amorphous phase of InGaZnO$_4$ (270 K/ps quench), O atom (bonded to 1 In and 2 Ga; 3.39 Å from the defect) at interstitial H (charge -1; as a hydroxyl; nearest metals Zn at 2.1 Å, Ga at 2.3 Å, Ga at 2.5 Å, In at 2.9 Å and In at 3.2 Å) by LAK on r2SCAN geometries (remark: such values missed their lab check; a learned potential made the glass; metals trap two of the electrons, and in HSE06 such forms are almost never as stable as charge +1; includes a lasting rearrangement of the glass) => ¹⁷O quadrupole coupling constant (C_Q) 6.06 MHz